| crystal | system | method | remark | transition-state energy (relative to the separated reactants) [eV] | activation barrier (from the adsorbed state) [eV] |
|---|---|---|---|---|---|
| amorphous SiO₂ with 4.1 OH per 100 Å² of surface | reaction O-H* + Hf(NMe2)4 → O-Hf(NMe2)3* + HNMe2 (Hf(NMe2)4 = tetrakis(dimethylamido)hafnium) at a full inhibitor layer of butanoic acid (bound by nPrCOOH + OH* → C4H7O2* + H2O; 3.4 per nm²), in-plane cell area 1.45 nm² | HSE06-D3(BJ)//r2SCAN+rVV10 | not checked against measurements; an unconfirmed saddle; one patch of a glass that a learned potential made; the slab has a lower form | 0.55 | 1.39 |